DFT results

Q: What does r2SCAN+rVV10 on r2SCAN geometries give for one impact of a neutral 25 eV He atom on bare W(100) (incident along the normal, on a line that passes 1.19 Å from W at the top and 1.11 Å from W 1.5 Å below the top, slab at 0 K, at the moment of the greatest force on the projectile) (remark: not checked against measurements; one trajectory, not a mean)?
A: The potential energy U, with U = 0 for the slab at rest and the projectile infinitely far away is 20.09 eV.

Q: What does PBEsol on r2SCAN geometries give for one impact of a neutral 15 eV Ar atom on bare Si(100), with buckled dimers (p(2×2)) (incident along the normal, on a line that passes 1.79 Å from Si at the top and 0.84 Å from Si 1.4 Å below the top, slab at 0 K, at the moment of the greatest force on the projectile) (remark: not checked against measurements; one trajectory, not a mean)?
A: The potential energy U, with U = 0 for the slab at rest and the projectile infinitely far away is 5.14 eV.

Task: estimate the PBEsol on r2SCAN geometries result for one impact of a neutral 4 eV Xe atom on clean (111) surface of platinum (incident axis tilted 45° from the surface normal, two top-layer Pt atoms 0.92 and 1.05 Å off axis, slab T = 0 K, at the time step of largest force on the projectile) (remark: not checked against measurements; one trajectory, not a mean).
Answer: potential energy U, with U = 0 for the slab at rest and the projectile infinitely far away 1.50 eV